Calculated properties

Compound	Space group	System	Theory	Calculated direct gap Eg,dir [eV]
double perovskite TaAlSr₂O₆	Fm3̄m	uniaxial strain ε = -2.4% along [001]	BEEF-vdW	3.583